Computed values

WC predicts that AsIn₄P₂Sb in P3m1, #156 ((0001) biaxial strain, ε = -3%) has a volume of 26.9 Å³ per atom. HSE06 hybrid DFT gives FeSi-type RuSi in P213 (+2.25% biaxial strain in the (001) plane) a volume of 13.1 Å³ per atom. TPSS predicts that NbTaZn₂ in P4/mmm, #123 has a volume of 15.6 Å³ per atom. DFT (PBEsol) predicts that As₂LaPt₂ in I4/mmm, #139 has a volume of 19.7 Å³ per atom.